DFT results

* Ti₄C₃N in Pm3̄m: PBE lowest optical phonon at the zone centre (negative if imaginary) 284.7 cm⁻¹
* HfO₂ in P4₂/nmc, at 8 GPa: LDA lowest optical phonon at the zone centre (negative if imaginary) 113.9 cm⁻¹, mean electronic relative permittivity 5.261, long-wavelength refractive index (mean over directions) 2.294, birefringence (extraordinary less ordinary index) -0.083; vs experiment: HfO2 (phase not stated) at ambient pressure: electronic permittivity = 4 (refractive index squared), refractive index = 1.95 (infrared)
* rutile ZnF₂, +2.4% (001) biaxial strain, out-of-plane dimension fixed: PET-OMAD-S (machine-learned potential) lowest optical phonon at the zone centre (negative if imaginary) 14.03 cm⁻¹
* Mg2PdZn in P4/mmm, -2% uniaxial strain along [110]: PET-OMat-S (machine-learned potential) lowest optical phonon at the zone centre (negative if imaginary) 99.52 cm⁻¹
* Bi₂O₂Se in I4/mmm, uniaxially strained by +1.5% along [001]: PBEsol lowest optical phonon at the zone centre (negative if imaginary) 52.24 cm⁻¹
* CdPd₂ in Fd3̄m: r2SCAN lowest optical phonon at the zone centre (negative if imaginary) -42.91 cm⁻¹
* BaC₂ in I4/mmm, keeping the SrC₂ lattice: PBE lowest optical phonon at the zone centre (negative if imaginary) 136.5 cm⁻¹
* ordered In₀.₇₅Ga₀.₂₅Se₀.₇₅S₀.₂₅ in P3m1, +1.6% (0001) biaxial strain, out-of-plane dimension fixed: PBE+D3(BJ) lowest optical phonon at the zone centre (negative if imaginary) 17.54 cm⁻¹
* ZrMoS₂ in Pmm2: MACE-MPA-0 (machine-learned potential) lowest optical phonon at the zone centre (negative if imaginary) 93.47 cm⁻¹
* InGa₄AlSb₆ in P3m1: MACE-MPA-0 (machine-learned potential) lowest optical phonon at the zone centre (negative if imaginary) 27.23 cm⁻¹
* CuAu-ordered GaAlAs2 in P-4m2, -1% biaxial strain in the (001) plane: PET-OMat-S (machine-learned potential) lowest optical phonon at the zone centre (negative if imaginary) 81.80 cm⁻¹
* ordered Ga₀.₂₅Al₀.₇₅N in P4̄m2: PBEsol lowest optical phonon at the zone centre (negative if imaginary) 181.6 cm⁻¹, mean electronic relative permittivity 4.896, long-wavelength refractive index (mean over directions) 2.213, birefringence (extraordinary less ordinary index) -0.001
* Ga₂AlAs₃ in Imm2, +1.6% (001) biaxial strain, out-of-plane dimension fixed: PBEsol lowest optical phonon at the zone centre (negative if imaginary) 76.52 cm⁻¹
* Sc₂FeAlO₆ in C2/m: PET-OMat-S (machine-learned potential) lowest optical phonon at the zone centre (negative if imaginary) -258.1 cm⁻¹
* ordered Ga₀.₅Al₀.₅N in P3m1: PBE+D3 lowest optical phonon at the zone centre (negative if imaginary) 180.2 cm⁻¹
* NiSb₂ in Pnnm: rev-vdW-DF2 lowest optical phonon at the zone centre (negative if imaginary) 78.06 cm⁻¹